Simulation summary

1. Ag5Al (space group P-3m1, No. 164): SCAN+rVV10 (remark: doubtful: it includes the strain energy of another functional's geometry) formation energy per atom -0.04 eV/atom
2. AgZr4 (space group I4/mmm, No. 139), gold incorporated on the silver sublattice, 1 in 5: DFT-r2SCAN substitution energy -1.10 eV
3. CuGePS(11-20) surface (space group R3m, No. 160), 3.7 Å film: SevenNet-l3i5 (machine-learned potential) γ_surf 0.44 J/m^2
4. KMoPO5Cl (space group P4/nmm), (100) surface, 12.9 Å film: HISS largest atomic spin magnetic moment 0.514 μB
5. Al2CY6(111) surface (space group Fm-3m, No. 225), 16.6 Å film: DFT-r2SCAN E_vac − E_F 3.63 eV
6. AsBiGa2 (space group I-42d, No. 122): DFT-r2SCAN formation energy per atom -0.21 eV/atom
7. O3TiZn(110) surface (space group P-1, No. 2), 11.7 Å film: optB86b-vdW ionization potential 6.29 eV
8. FeNaO8Se2 (space group C2/m, No. 12), fluorine incorporated on the oxygen sublattice (site 3 of 3), 1 in 24: DSH calculated occupied-unoccupied gap 2.769 eV, net μ_spin per cell 14 μB, largest atomic spin magnetic moment 4.415 μB
9. BMn2(010) surface (space group Fddd, No. 70), 5.3 Å film: DFT-PBEsol (remark: doubtful) density of states N(E) averaged over approximately E_F ± 0.2 eV 1.040 states/eV per atom, spin polarisation of the electronic states near the Fermi level 17.35 %, largest atomic spin magnetic moment 2.810 μB
10. CoMnSe2 (space group P-4m2, No. 115): rVV10+SOC (remark: doubtful) total magnetic moment per atom 0.37 μ_B/atom
11. ordered PbS0.4Te0.6 (space group C2/m, No. 12), arsenic incorporated on the tellurium sublattice (site 1 of 2), 1 in 9: WC calculated maximum bandgap in the neighbourhood of the Fermi energy 0.301 eV, calculated occupied-unoccupied gap 0.000 eV
12. AlFeMnNb (space group F-43m, No. 216), vanadium incorporated on the niobium sublattice, 1 in 8: DFT-r2SCAN (remark: doubtful) substitution energy -0.11 eV
13. Sr2Zn6Ga3 (space group P-62m), (10-10) surface, 13.3 Å film: DFT-HSE06 E_vac − E_F 3.23 eV
14. O4TiV (space group P212121, No. 19): MACE-MPA-0 (machine-learned potential) bulk modulus 174 GPa
15. InGa2N2As (space group Imm2): MVS density of states N(E) averaged over approximately E_F ± 0.4 eV 0.075 states/eV per atom
16. AlPt2Y(11-20) surface (space group P63/mmc, No. 194), 10.8 Å film: GAM (remark: doubtful: it includes the strain energy of another functional's geometry) γ_surf 1.34 J/m^2
17. AuTaZn2 (space group Cmmm, No. 65): DFT-HSE06 density of states N(E) averaged over approximately E_F ± 0.4 eV 0.304 states/eV per atom
18. Ga2TaSbO8 (space group Cmmm), Ge substituting for Ga, 1 in 8: DFT-r2SCAN cell parameter a 6.440 Å, unit-cell parameter b 6.573 Å, unit cell dimension c 6.139 Å, average nearest-neighbor distance at the 6-coordinate dopant site 1.919 Å, change in average atomic volume 0.079 %
19. As3Ga5PSb(11-20) surface (space group R3m, No. 160), 6.1 Å film: DFT-HSE06 calculated energy gap 0.82 eV
20. As7GaIn7P (space group P1, No. 1), neutral arsenic-site vacancy (site 3 of 7), 32-atom cell, from the pure elements: DFT-PBEsol formation energy E_f 2.19 eV
21. NbTa8(110) surface (space group I4/mmm, No. 139), 7.0 Å film: mBEEF calculated energy gap 0.00 eV
22. HfTaSe2Te2 (space group Cm), sheet, 3 layers: r2SCAN+D3(BJ) density of states N(E) averaged over approximately E_F ± 0.2 eV 0.452 states/eV per atom
23. Al2Mg3Pd4(11-20) surface (space group P-3m1, No. 164), 8.7 Å film: DFT-r2SCAN γ_surf 1.24 J/m^2
24. BaMg2AuAg (space group I4mm), (100) surface, 4.5 Å film: DFT-HSE06 calculated energy gap 0.00 eV